Computed values

At the optPBE-vdW level, trigonal CaSiTeO$_{6}$ (space group P312, No. 149) shows a minimum optical phonon frequency ω$_{min}$ at the Γ point (imaginary modes negative) of 191.7 1/cm.
According to PBEsol, cubic TiAuZn$_{2}$ (space group Fm$\bar{3}$m, No. 225) has a θ$_{D}$^el of 280.7 K.
According to r2SCAN+D3(BJ), NaAlAsH (space group P63mc) (on the lattice of NaAlPH) has a calculated band gap of 2.34 eV.
At the r2SCAN level, CuAlTe2 (space group R3m) (+3% uniaxial strain along [1-100]) shows a mean atomic volume of 27.9 A^3/atom.